compound, space group, method, energy of formation [eV per atom], measured
corundum (alumina), -, r2SCAN, -3.3, formation enthalpy -1675.7 kJ/mol (α)
TaNb2Co8Al intermetallic, Cm, MACE-MPA-0 (machine-learned potential), -0.2, -